{"compound": "Al2NP", "space_group": "R3m", "method": "DFT (PBEsol)", "remark": "without LO-TO splitting", "top zone-centre optical mode [cm^-1]": 641}
{"compound": "Al₄InAs₄Sb", "space_group": "#160", "method": "r2SCAN meta-GGA", "conduction-band effective mass [m_e]": 0.11}
{"compound": "calcium nickel silicide (CaNi₄Si₆)", "space_group": "#121", "system": "Sb at the Si position (Sb_{Si}) (8-fold site), 1 in 18", "method": "r2SCAN meta-GGA", "density of states within about 0.4 eV of the Fermi energy [states/eV per atom]": 0.339}
{"compound": "Mg2CdZnS4", "space_group": "I-42m", "method": "HSE06 hybrid DFT", "calculated widest band gap in the vicinity of the Fermi level [eV]": 3.465, "calculated HOMO-LUMO energy gap ΔEHL [eV]": 3.465}